Computed values

| Compound | System | Functional | Result |
|---|---|---|---|
| gaseous GaHFCl | name: chlorofluorohydridogallium | ωB97M-V without VV10//ωB97X-D3(BJ) | μ_tot 2.24 D |
| gaseous CF3COF | name: trifluoroacetyl fluoride | ωB97M-V without VV10//ωB97X-D3(BJ) | μ_tot 0.70 D; electronic contribution to the mean static polarizability 4.79 Å³ |
| gaseous SiI | name: iodosilylidyne radical | ωB97M-V without VV10//ωB97X-D3(BJ) | μ_tot 0.77 D |
| gaseous La(OtBu)3 | - | PBE0-D3(BJ) | dipole moment of the molecule, μ 2.92 D; HOMO level -6.99 eV; calculated frontier orbital energy gap 5.81 eV; ZPE correction to the electronic energy 981.4 kJ/mol; S°_298 681 J/(mol K); harmonic wavenumber of the most intense infrared absorption 1014 cm⁻¹ |
| isolated neutral Cl–Pt atom pair | lowest electronic state found, positive when Pt carries the partial positive charge | scalar-relativistic r2SCAN | electric dipole moment μ(r = 1.3 Å) 1.31 D; electric dipole moment μ(r = 1.4 Å) 1.29 D; electric dipole moment μ(r = 1.5 Å) 1.24 D; electric dipole moment μ(r = 1.6 Å) 1.22 D; electric dipole moment μ(r = 1.8 Å) 1.39 D; electric dipole moment μ(r = 2 Å) 1.87 D |
| gaseous C6H5OH | - | ωB97X-D3(BJ) | μ_tot 1.35 D |
| gaseous La(tBu)3 | - | PBE0-D3(BJ) | dipole moment of the molecule, μ 1.14 D; HOMO level -5.04 eV; calculated frontier orbital energy gap 3.97 eV; ZPE correction to the electronic energy 928.6 kJ/mol; S°_298 618 J/(mol K); harmonic wavenumber of the most intense infrared absorption 2945 cm⁻¹ |
| gaseous In(O2CH)3 | name: tris(formato)indium | ωB97M-V without VV10//ωB97X-D3(BJ) | μ_tot 0.00 D |
| an isolated pair of neutral Be and Ne atoms | lowest electronic state found, positive if the Ne end is positive | scalar-relativistic r2SCAN | electric dipole moment μ(r = 0.05 Å) 0.12 D; electric dipole moment μ(r = 0.07 Å) -0.93 D; electric dipole moment μ(r = 0.1 Å) -1.72 D; electric dipole moment μ(r = 0.125 Å) -2.35 D; electric dipole moment μ(r = 0.15 Å) -2.88 D; electric dipole moment μ(r = 0.2 Å) -0.78 D |
| gaseous LaCp2(NH2) | - | PBE0-D3(BJ) | dipole moment of the molecule, μ 0.10 D; HOMO level -6.34 eV; calculated frontier orbital energy gap 5.12 eV; ZPE correction to the electronic energy 498.8 kJ/mol; S°_298 488 J/(mol K); harmonic wavenumber of the most intense infrared absorption 783 cm⁻¹ |
| an isolated pair of neutral Br and Pt atoms | lowest electronic state found, positive if the Pt end is positive | scalar-relativistic r2SCAN | electric dipole moment μ(r = 1.4 Å) 0.79 D; electric dipole moment μ(r = 1.5 Å) 0.86 D; electric dipole moment μ(r = 1.6 Å) 0.88 D; electric dipole moment μ(r = 1.8 Å) 0.96 D; electric dipole moment μ(r = 2 Å) 1.23 D; electric dipole moment μ(r = 2.2 Å) 1.72 D |
| isolated neutral Sc–Ti atom pair | lowest electronic state found, positive when Ti carries the partial positive charge | scalar-relativistic r2SCAN | electric dipole moment μ(r = 1.8 Å) -1.53 D; electric dipole moment μ(r = 2 Å) 0.31 D |
| gaseous Co(CO)4 | - | PBE0-D3(BJ) | dipole moment of the molecule, μ 0.36 D; HOMO level -7.06 eV; calculated frontier orbital energy gap 3.74 eV; ZPE correction to the electronic energy 84.7 kJ/mol; S°_298 410 J/(mol K); harmonic wavenumber of the most intense infrared absorption 2121 cm⁻¹ |
| gaseous MoO(NEt2)4 | - | PBE0-D3(BJ) | dipole moment of the molecule, μ 2.66 D; HOMO level -5.56 eV; calculated frontier orbital energy gap 3.87 eV; ZPE correction to the electronic energy 1474.3 kJ/mol; S°_298 777 J/(mol K); harmonic wavenumber of the most intense infrared absorption 3045 cm⁻¹ |
| gaseous GeCl2(NMe3) | - | PBE0-D3(BJ) | dipole moment of the molecule, μ 6.06 D; HOMO level -6.92 eV; calculated frontier orbital energy gap 6.34 eV; ZPE correction to the electronic energy 330.8 kJ/mol; S°_298 418 J/(mol K); harmonic wavenumber of the most intense infrared absorption 3037 cm⁻¹ |
| gaseous MoCp2Br | name: bromobis(cyclopentadienyl)molybdenum | ωB97M-V without VV10//ωB97X-D3(BJ) | μ_tot 4.64 D |
| gaseous B3N3H3Br3 (SMILES BrB1NB(Br)NB(Br)N1) | from the crystal with space group Pnma, 4 formula units per primitive cell | rev-vdW-DF2 | total dipole moment μ_tot 0.01 D; harmonic wavenumber of the lowest-frequency vibrational mode 73 cm⁻¹; mean B–Br bond distance 1.941 Å; mean B–N bond distance 1.427 Å |
| gaseous Al(C16H27N2)(Me)2 (C16H27N2 has SMILES CC(C)(C)C[N-]c1ccccc1NCC(C)(C)C) | from the crystal with space group P-1, 2 formula units per primitive cell | rev-vdW-DF2 | total dipole moment μ_tot 3.24 D; mean Al–N bond distance 1.967 Å; mean Al–C bond distance 1.979 Å |
| gaseous GaMe2(iPr) | name: isopropyldimethylgallium | ωB97M-V without VV10//ωB97X-D3(BJ) | μ_tot 0.17 D |
| isolated neutral Al–Cu atom pair | lowest electronic state found, positive when Cu carries the partial positive charge | scalar-relativistic r2SCAN | electric dipole moment μ(r = 0.5 Å) 1.49 D; electric dipole moment μ(r = 0.6 Å) 2.11 D; electric dipole moment μ(r = 0.7 Å) -0.53 D; electric dipole moment μ(r = 0.8 Å) 0.49 D; electric dipole moment μ(r = 0.9 Å) 0.95 D; electric dipole moment μ(r = 1 Å) 0.86 D |
| isolated neutral Mg–V atom pair | lowest electronic state found, positive when V carries the partial positive charge | scalar-relativistic r2SCAN | electric dipole moment μ(r = 1 Å) 1.17 D; electric dipole moment μ(r = 1.1 Å) 2.74 D; electric dipole moment μ(r = 1.2 Å) 3.75 D; electric dipole moment μ(r = 1.3 Å) 3.88 D; electric dipole moment μ(r = 1.4 Å) 0.65 D; electric dipole moment μ(r = 1.5 Å) 1.06 D |
| isolated neutral Ti–Cu atom pair | lowest electronic state found, positive when Cu carries the partial positive charge | scalar-relativistic r2SCAN | electric dipole moment μ(r = 1.1 Å) -5.12 D; electric dipole moment μ(r = 1.2 Å) -4.87 D; electric dipole moment μ(r = 1.3 Å) -4.69 D; electric dipole moment μ(r = 1.4 Å) -4.60 D; electric dipole moment μ(r = 1.5 Å) -4.52 D; electric dipole moment μ(r = 1.6 Å) -4.39 D |
| gaseous PH2(iBu) | - | PBE0-D3(BJ) | dipole moment of the molecule, μ 1.39 D; HOMO level -7.08 eV; calculated frontier orbital energy gap 6.83 eV; ZPE correction to the electronic energy 367.2 kJ/mol; S°_298 352 J/(mol K); harmonic wavenumber of the most intense infrared absorption 3038 cm⁻¹ |
| gaseous MgI(NH2) | name: amidoiodomagnesium | ωB97M-V without VV10//ωB97X-D3(BJ) | μ_tot 1.87 D |
| gaseous Sc(dmp)3 | dmp: 3-dimethylaminopropyl | PBE0-D3(BJ) | dipole moment of the molecule, μ 2.46 D; HOMO level -4.97 eV; calculated frontier orbital energy gap 4.67 eV; ZPE correction to the electronic energy 1316.3 kJ/mol; S°_298 669 J/(mol K); harmonic wavenumber of the most intense infrared absorption 2987 cm⁻¹ |
| gaseous CClI2 | name: chlorodiiodomethyl radical | ωB97M-V without VV10//ωB97X-D3(BJ) | μ_tot 0.44 D |
| isolated neutral V–Rh atom pair | lowest electronic state found, positive when Rh carries the partial positive charge | scalar-relativistic r2SCAN | electric dipole moment μ(r = 0.25 Å) -0.08 D; electric dipole moment μ(r = 0.3 Å) 1.09 D; electric dipole moment μ(r = 0.35 Å) -0.36 D; electric dipole moment μ(r = 0.4 Å) -1.99 D; electric dipole moment μ(r = 0.45 Å) -3.73 D; electric dipole moment μ(r = 0.5 Å) 1.85 D |
| gaseous [AlEt3]2 | - | PBE0-D3(BJ) | dipole moment of the molecule, μ 0.75 D; HOMO level -6.75 eV; calculated frontier orbital energy gap 6.46 eV; ZPE correction to the electronic energy 1026.3 kJ/mol; S°_298 654 J/(mol K); harmonic wavenumber of the most intense infrared absorption 3084 cm⁻¹ |
| gaseous Zr(C8H14NO2)2(OiPr)2 (C8H14NO2 has SMILES CCN(CC)C(=O)C=C(C)[O-]) | from the crystal with space group P21/c, 4 formula units per primitive cell | rev-vdW-DF2 | total dipole moment μ_tot 8.43 D; mean Zr–O bond distance 2.101 Å |
| gaseous BHCl2 | - | PBE0-D3(BJ) | magnitude of the electric dipole moment, μ 0.47 D; HOMO energy -9.27 eV; calculated HOMO-LUMO gap (E_LUMO − E_HOMO) 7.47 eV; zero-point correction 39.0 kJ/mol; absolute entropy at 298 K and standard pressure 268 J/(mol K) |
| gaseous Zr(nPr)4 | - | PBE0-D3(BJ) | dipole moment of the molecule, μ 0.37 D; HOMO level -6.66 eV; calculated frontier orbital energy gap 5.85 eV; ZPE correction to the electronic energy 962.0 kJ/mol; S°_298 643 J/(mol K); harmonic wavenumber of the most intense infrared absorption 3115 cm⁻¹ |
| gaseous SiCpMe3 | - | PBE0-D3(BJ) | dipole moment of the molecule, μ 1.10 D; HOMO level -6.21 eV; calculated frontier orbital energy gap 5.86 eV; ZPE correction to the electronic energy 509.9 kJ/mol; S°_298 437 J/(mol K); harmonic wavenumber of the most intense infrared absorption 856 cm⁻¹ |